Task: estimate the r²SCAN result for the 11 O atoms (those within 4 Å of the defect) at interstitial H (charge -1; as H on metal; nearest metals Ga at 1.6 Å, Zn at 1.8 Å, Ga at 3.0 Å, Zn at 3.2 Å and Ga at 3.3 Å) in InGaZnO4 (amorphous, low density, 5.24 g/cm³) (remark: not checked against measurements; a learned potential made the glass; usually not the lowest form at this charge; without the cell's charged background, about 0.2 eV higher per unit of positive charge).
Answer: mean initial-state O 1s binding-energy shift (relative to the same atoms without the defect) 0.04 eV

Q: What does r²SCAN give for the 13 non-hydroxyl O atoms (those within 4 Å of the defect) at interstitial H (charge -1; as a hydroxyl; nearest metals Zn at 2.4 Å, Zn at 2.6 Å, Ga at 2.7 Å, In at 2.8 Å and In at 2.8 Å) in non-crystalline In–Ga–Zn oxide with [In]:[Ga]:[Zn] = 4:2:3 (remark: not checked against measurements; a learned potential made the glass; metals trap two of the electrons, and in HSE06 such forms are almost never as stable as charge +1; without the cell's charged background, about 0.2 eV higher per unit of positive charge)?
A: The mean initial-state O 1s binding-energy shift (relative to the same atoms without the defect) is -0.19 eV.